Formula	Space group	System	Theory	Result
Ba2Ca2As2O	I4/mmm	S substituting for As, 1 in 10	r2SCAN	lattice parameter a 4.699 angstrom; lattice parameter c 16.87 angstrom; average distance from the dopant site to its 9 nearest neighbors 3.317 angstrom; change in cell volume per atom -1.282 %
Sr2Rh4CuSb3	C222	Pt at the Rh position (Pt(Rh)) (site 1 of 3), 1/12 substitution	PBEsol	lattice parameter a 6.135 angstrom; lattice parameter b 6.121 angstrom; lattice parameter c 10.90 angstrom; average distance from the dopant site to its 4 nearest neighbors 2.665 angstrom; change in cell volume per atom 0.340 %
ScHfRhZn	P4mm	-	r2SCAN	lattice parameter a 3.258 angstrom; lattice parameter c 6.614 angstrom
zinc-blende GaAs	F-43m	Ru substituting for Ga, 1 in 16	r2SCAN	lattice parameter a 5.662 angstrom; average distance from the dopant site to its 4 nearest neighbors 2.379 angstrom; change in cell volume per atom -0.318 %